Calculated properties

Within transition-state theory on optB88-vdW//r2SCAN+rVV10, the reaction N-H* + Ru(tmm)(CO)3 → N-Ru(CO)3(tmm·H)* (Ru(tmm)(CO)3 = tricarbonyl(trimethylenemethane)ruthenium) at a full inhibitor layer of acetylacetone (enol) (bound by Hacac + NH2* → C5H7O2* + NH3; 3.4 per nm²), less one molecule per cell, on amorphous Si3N4 with surface densities of 4.3 NH2 and 4.3 NH per nm² (A = 1.16 nm², P = 10 Pa) (remark: not checked against measurements; its edge-sharing tetrahedra may be unusually reactive; one patch of a glass that a learned potential made; other bonds change too; the product can fall back, so it assumes a further step that takes 1 s; the slab has a lower form; with estimated vibrations) is found to have a log10 of the net rate per site in s⁻¹ at 150 °C, ignoring competing reactions of -23.3, a log10 of the net rate per site in s⁻¹ at 250 °C, ignoring competing reactions of -19.8 and a log10 of the net rate per site in s⁻¹ at 350 °C, ignoring competing reactions of -18.7.
Within transition-state theory on optB88-vdW//r2SCAN+rVV10, the reaction [CHO2]* + Hf(NMe2)4 → NMe2* + [CHO2]Hf(NMe2)3 (Hf(NMe2)4 = tetrakis(dimethylamido)hafnium) at a full inhibitor layer of HCOOH (bound by HCOOH + OH* → CHO2* + H2O; 4.1 per nm²) on a-SiO2 (4.1 OH/nm²) (A = 1.45 nm², P = 10 Pa) (remark: not checked against measurements; an unconfirmed saddle; one patch of a glass that a learned potential made; the slab has a lower form; with estimated vibrations) is found to have a log10 of the net rate per site in s⁻¹ at 150 °C, ignoring competing reactions of -7.6, a log10 of the net rate per site in s⁻¹ at 250 °C, ignoring competing reactions of -7.2 and a log10 of the net rate per site in s⁻¹ at 350 °C, ignoring competing reactions of -6.9.
Within transition-state theory on r2SCAN+rVV10, the reaction [C2H3O2]* + Ru(PhEt)(Et-chd) → [C2H3O2]Ru(PhEt)* + Et-chd (Ru(PhEt)(Et-chd) = (1-ethyl-1,4-cyclohexadiene)(ethylbenzene)ruthenium) at a full inhibitor layer of acetic acid (bound by AcOH → C2H3O2* + ½ H2; 7.6 per nm²) on clean ruthenium (0001) surface (A = 1.57 nm², P = 10 Pa) (remark: not checked against measurements; a higher saddle may lie on the way; from a constrained structure, not a true saddle; with estimated vibrations) is found to have a log10 of the net rate per site in s⁻¹ at 150 °C, ignoring competing reactions of -34.3, a log10 of the net rate per site in s⁻¹ at 250 °C, ignoring competing reactions of -27.8 and a log10 of the net rate per site in s⁻¹ at 350 °C, ignoring competing reactions of -23.4.